We ran DD-r²SCANH with spin-orbit coupling on Be1 O4 Sr3 (space group R-3c) and found that its calculated band gap is 6.25 eV. When Au1 Bi1 K2 (space group Cmcm) is calculated with r²SCAN+rVV10, the calculated band gap is 1.20 eV. We ran HSE06 on F6 Ge1 Pb1 (space group R-3m) and found that its calculated band gap is 7.15 eV. We ran HSE06 on B1 F4 Ga1 (space group I-42m) and found that its calculated band gap is 5.94 eV.